First-principles data

When an In atom (bonded to 6 O; 3.04 Å from the defect) at interstitial H (charge -1; as a hydroxyl; nearest metals Ga at 2.3 Å, Ga at 2.6 Å, In at 2.9 Å, Ga at 2.9 Å and Zn at 3.0 Å) in InGaZnO₄ quenched into the amorphous state at 270 K ps⁻¹ is calculated with LAK on r²SCAN geometries (remark: such values missed their lab check, which had only other elements; a learned potential made the glass; metals trap two of the electrons, and in HSE06 such forms are almost never as stable as charge +1; includes a lasting rearrangement of the glass), the ¹¹⁵In nuclear quadrupole coupling constant (C_Q) is 167 MHz.